formula & symmetry & system & functional & remark & ΔE relative to Pbam [meV atom⁻¹] \\
\hline
Sr2Mn2O5 & P4/mmm & started as Cmmm & LDA & not the ground state; doubtful: it includes the strain energy of another functional's geometry & 7.48 \\